DFT results

bare m-ZrO2(-111) surface, surface Zr atom (bonded to 6 O and H; 1.4 Å below the adsorbate-free surface's top heavy atom) beside intact adsorbed SiH2(NHtBu)2, areal coverage of 0.75 per square nanometer
functional: PBEsol ΔSCF on r2SCAN+rVV10 geometries
remark: its lab check passed, but had no case like this; its calibration, in a metal, may not carry over; less sure for a transition metal in a compound
Zr 3d5/2 BE (vs. E_vac of the adsorbate-free surface, one-point calibration to experiment): 186.39 eV